DFT results

Q: What does LDA give for trigonal SrCu2Te2 (strontium copper telluride) (space group P-3m1, no. 164) (remark: doubtful)?
A: The mean electron mass is 0.42 electron masses.